Computed values

Crystal; Space group; Functional; Remark; Formation energy referenced to the P3m1 phases of InAlPAs and InAlPSb [meV/atom]
In3Al3P3Sb2As; P31m, trigonal; LAK; doubtful: it includes the strain energy of another functional's geometry; 3.458